Simulation summary

GGA-PBEsol predicts that KBaI2Br in #123 (at 1.5 GPa) has a calculated electronic band gap of 3.2 eV.

PBEsol+DMFT gives gamma′-TiCo3 (+1.6% uniaxial strain along [111]) a maximum long-time d-shell magnetic moment in the paramagnetic phase of 0.348 μB, a maximum short-time (τ = 0) d-shell moment of 1.617 μB and a quasiparticle mass enhancement factor m*/mb of 1.650.

r2SCAN-L gives 1T-niobium diselenide (remark: doubtful: it includes the strain energy of another functional's geometry) a formation energy of -0.9 eV/atom.

r²SCAN predicts that PbSnSeTe in #10 has a ρ of 7.095 g/cm^3, a ⟨dNN⟩ of 3.129 angstrom, a lattice parameter a of 7.706 angstrom, a b-axis length of 4.446 angstrom, a unit-cell parameter c of 7.715 angstrom and a lattice angle β of the conventional cell of 109.5 °.

vdW-DF3-opt2 gives ordered Al0.75Ga0.25O in #5 (-2% biaxial strain in the (001) plane) a calculated electronic band gap of 2.2 eV.

r²SCAN gives NaLiSc2S4 in P3m1 a V/N of 19 A^3/atom.

DFT-LDA gives C8H7SbSe2 in P21 (remark: doubtful: it includes the strain energy of another functional's geometry) a formation energy of 0.3 eV/atom.

GGA-PBEsol predicts that Ca2LaAg2Ga7 in #166 has a mean density of states in a window of roughly ±0.4 eV centred on EF of 0.377 states/eV per atom.

GGA-PBEsol gives Cs2Ag2HfSe4 in C222 a Debye temperature (elastic) of 163.0 K.

PET-OMat-S (machine-learned potential) predicts that Y2NiPdGa in #44 has a Voigt–Reuss–Hill shear modulus of 28.78 GPa, a Young's modulus E in the Hill approximation of 78.05 GPa, a Hill-averaged Poisson ratio of 0.356, a longitudinal wave velocity of the polycrystalline aggregate of 4.312 km/s, a speed of sound (shear waves, polycrystal) of 2.039 km/s and a Debye temperature (elastic) of 252.5 K.

HSE predicts that LiVSe2 in #160 (remark: doubtful) has a hole effective mass (harmonic mean over directions) of 1.200 m₀.

GGA-PBEsol gives SrSbAsO6 in #162 a V/N of 14 A^3/atom.